compound & space group & case & theory & result \\
\hline
Ni8As2P & Immm & - & r2SCAN & electronic DOS at the Fermi energy 0.58 per eV per atom \\
Nb12Sn3Sb & Pmmm, No. 47 & 119Sn Mössbauer parameters & r2SCAN & ⟨δ⟩ relative to CaSnO3 or SnO2 1.39 mm/s \\